Compound, Symmetry, System, Theory, Remark, Result
hafnon (hafnium silicate), -, "nearest-neighbor P_Si–F_O pair, charge +1, spin 1/2, about Cs symmetry, nucleus: F with 2 Hf at 2.08 to 2.22 Å and 1 O at 2.38 Å, part of the defect, 2.62 Å from the atom with the most spin", DD-PBE0 on HSE06 geometries, this charge is never the stable one, a_iso(¹⁹F) 0.21 MHz; ¹⁹F dipolar hyperfine coupling T (A∥ = A_iso + 2T) 2.07 MHz; ∫(ρ↑ − ρ↓) dV over the atom's Voronoi cell 0.000 electrons
gallium nitride, -, "nearest-neighbor F_i–Mg_Ga pair, charge -1, spin 1/2, about Cs symmetry, nucleus: F with 1 Mg at 1.85 Å, part of the defect, 2.18 Å from the atom with the most spin", PBEsol on HSE06 geometries, in a test radical the isotropic part was over 25% off the all-electron value, a_iso(¹⁹F) 194 MHz; ¹⁹F dipolar hyperfine coupling T (A∥ = A_iso + 2T) 179 MHz
bixbyite indium(III) oxide, "Ia-3, cubic", "nearest-neighbor F_i–Zr_In pair, charge +1, spin 1/2, on the In site with 6 O at a mean 2.19 Å, about C1 symmetry, nucleus: F with 1 Zr at 2.09 Å, 1 In at 2.17 Å and 1 O at 2.23 Å, part of the defect, 2.23 Å from the atom with the most spin", DD-PBE0 on HSE06 geometries, "a lower, rearranged state exists", a_iso(¹⁹F) 143 MHz; ¹⁹F dipolar hyperfine coupling T (A∥ = A_iso + 2T) 144 MHz; ∫(ρ↑ − ρ↓) dV over the atom's Voronoi cell 0.069 electrons
corundum (aluminum oxide), -, "nearest-neighbor Y_Al–F_O pair, charge 0, spin 1/2, about C1 symmetry, nucleus: F with 2 Al at 1.72 to 1.86 Å and 1 Y at 2.12 Å, part of the defect, 2.12 Å from the atom with the most spin", DD-PBE0 on HSE06 geometries, this charge is never the stable one, a_iso(¹⁹F) 562 MHz; ¹⁹F dipolar hyperfine coupling T (A∥ = A_iso + 2T) 82.6 MHz; ∫(ρ↑ − ρ↓) dV over the atom's Voronoi cell 0.115 electrons
germanium, -, "nearest-neighbor F_i–V_Ge pair, at the measured lattice, charge 0, spin 1/2, about Cs symmetry, nucleus: F with 1 Ge at 1.81 Å, part of the defect, 2.8 Å from the atom with the most spin", DD-PBE0 on HSE06 geometries, sensitive to the k-mesh, a_iso(¹⁹F) 112 MHz; ¹⁹F dipolar hyperfine coupling T (A∥ = A_iso + 2T) 32.8 MHz; ∫(ρ↑ − ρ↓) dV over the atom's Voronoi cell 0.039 electrons
hexagonal lanthana, -, "nearest-neighbor Zr_La–F_O pair, charge +1, spin 1/2, on the O site with 6 La at a mean 2.73 Å, about C1 symmetry, nucleus: F with 5 La at 2.62 to 2.92 Å and 2 O at 2.95 to 3.00 Å, part of the defect, 3.32 Å from the atom with the most spin", HSE06, in a test radical the isotropic part was over 25% off the all-electron value, a_iso(¹⁹F) 11.7 MHz; ¹⁹F dipolar hyperfine coupling T (A∥ = A_iso + 2T) 2.14 MHz
monoclinic zirconium dioxide, -, "nearest-neighbor F_i–F_O pair, charge +1, spin 1/2, on the O site with 3 Zr at a mean 2.09 Å, about C1 symmetry, nucleus: F with 3 Zr at 2.23 to 2.25 Å, 1 F at 2.24 Å and 3 O at 2.44 to 2.54 Å, part of the defect, 3.53 Å from the atom with the most spin", DD-PBE0 on HSE06 geometries, -, a_iso(¹⁹F) -2.10 MHz; ¹⁹F dipolar hyperfine coupling T (A∥ = A_iso + 2T) 2.13 MHz; ∫(ρ↑ − ρ↓) dV over the atom's Voronoi cell 0.001 electrons
HfZrO4, Pc, "F on O's site next to F on O's site, polar orthorhombic phase, Hf and Zr in alternate (001) planes, charge -1, spin 1/2, on the O site with 1 Hf and 2 Zr at a mean 2.11 Å and the O site with 1 Hf and 2 Zr at a mean 2.11 Å, about C1 symmetry, nucleus: F with 1 Hf at 2.11 Å and 2 Zr at 2.14 to 2.32 Å, part of the defect, 2.32 Å from the atom with the most spin", PBEsol on HSE06 geometries, this charge is never the stable one; in a test radical the isotropic part was over 25% off the all-electron value, a_iso(¹⁹F) 30.6 MHz; ¹⁹F dipolar hyperfine coupling T (A∥ = A_iso + 2T) 19.8 MHz